Calculated properties

Task: estimate the r²SCAN+D3(BJ) result for orthorhombic Ga$_6$P$_3$As$_2$Sb in Pmm2, no. 25.
Answer: formation energy from the elements -0.4 eV/atom